rVV10 run on CoCl2 (space group P-3m1), on the lattice of CoBr2 (remark: doubtful) finished: hole effective mass mh* harmonically averaged over directions = 6.742 m_0
PBEsol run on H₂ZnSO₅ (space group P1̄, no. 2), (100) biaxial strain, ε = -3.6% finished: hole effective mass mh* harmonically averaged over directions = 2.190 m_0, E_strain = 12.43 meV atom⁻¹, mean biaxial stress (tension positive) = -5.358 GPa
PBE run on Al₅P₃As₂ (space group R3m, no. 160) finished: hole effective mass mh* harmonically averaged over directions = 0.296 m_0
r2SCAN run on TiSiO4 (space group Cmmm), +1% biaxial strain in the (001) plane, other dimensions held finished: hole effective mass mh* harmonically averaged over directions = 1.891 m_0, E_strain = 3.137 meV atom⁻¹, mean biaxial stress (tension positive) = 5.365 GPa
WC run on GeTiO₃ (space group Pm3̄m, no. 221) (remark: doubtful) finished: hole effective mass mh* harmonically averaged over directions = 1.439 m_0
PBEsol run on Cu₂GaAlO₄ (space group P3̄m1, no. 164), +1% [112̄0] uniaxial strain (remark: doubtful) finished: hole effective mass mh* harmonically averaged over directions = 2.438 m_0
PBEsol run on In₂Ga₃AlN₆ (space group Cm, no. 8) (remark: doubtful) finished: hole effective mass mh* harmonically averaged over directions = 0.408 m_0
optB88-vdW run on GaAlP₂ (space group P3m1, no. 156), -1.5% [112̄0] uniaxial strain finished: hole effective mass mh* harmonically averaged over directions = 0.304 m_0
BLYP+D3(BJ) run on InAl₂GaO₆ (space group R3, no. 146), (0001) biaxial strain, ε = +2% (remark: doubtful) finished: hole effective mass mh* harmonically averaged over directions = 1.943 m_0
PBE+D3(BJ) run on Ga2SeS (space group P-6m2), -0.8% uniaxial strain along [1-100] finished: hole effective mass mh* harmonically averaged over directions = 0.294 m_0, E_strain = 0.493 meV atom⁻¹, σ_uniaxial (tensile > 0) = -0.745 GPa
PBE run on Cs2Li2SiO4 (space group P-1), -3.6% biaxial strain in the (100) plane (remark: doubtful) finished: hole effective mass mh* harmonically averaged over directions = 3.598 m_0
PBE+D3 run on CsLiZnF₄ (space group P4/mmm, no. 123), at a pressure of 6 GPa finished: hole effective mass mh* harmonically averaged over directions = 1.394 m_0
PBE+D3(BJ) run on monoclinic indium monoselenide (space group C2/m, no. 12), +3.6% biaxial strain in (001), no Poisson relaxation finished: hole effective mass mh* harmonically averaged over directions = 0.251 m_0, E_strain = 23.65 meV atom⁻¹, mean biaxial stress (tension positive) = 3.750 GPa [experiment: unstrained InSe (hexagonal): hole mass = 0.5 m_e (in the basal plane)]
GFN1-xTB (tight binding) run on HfSi₆C₇ (space group R3m, no. 160) (remark: doubtful) finished: hole effective mass mh* harmonically averaged over directions = 1.878 m_0
PBEsol run on GeSiO₄ (space group P4̄2₁m, no. 113), (100) biaxial strain, ε = +1.2% finished: hole effective mass mh* harmonically averaged over directions = 1.300 m_0, mean biaxial stress (tension positive) = 5.739 GPa
revPBE+D3(BJ) run on Mg₂SnGeO₆ (space group R3, no. 146) finished: hole effective mass mh* harmonically averaged over directions = 2.053 m_0, shear modulus (VRH average) = 88.15 GPa, E_Hill = 221.4 GPa, c11 = 310.5 GPa, c12 = 117.9 GPa